Computed values

Compound & System & Method & Lattice thermal conductivity κ_L in the a direction [W/(m K)] & Lattice thermal conductivity along [010] [W/(m K)] & c-axis lattice thermal conductivity [W/(m K)] \\
\hline
alpha-SrCr2O4 & evaluated at temperature T = 300 K & r2SCAN+U & 17 & 8.7 & 20 \\